DFT results

MoNbSe4 (space group P-6m2, hexagonal) | rev-vdW-DF2 | electronic density of states near the Fermi level (within about 0.4 eV) 0.400 states/eV per atom
WTaS4, substitutional La on the Ta site in a sheet, 1 in 6 | r2SCAN | electronic density of states near the Fermi level (within about 0.4 eV) 0.300 states/eV per atom
PtIr6 (space group Immm, orthorhombic), substitutional Co on the Pt site, 25% Co | r2SCAN | electronic density of states near the Fermi level (within about 0.4 eV) 0.932 states/eV per atom | spin polarization ratio near the Fermi energy -0.33 % | maximum atom-resolved spin moment 2.042 μB
Ti3B2Si (space group P6_3/mmc, hexagonal), substitutional N on the B site, 25% N | LDA | electronic density of states near the Fermi level (within about 0.4 eV) 0.484 states/eV per atom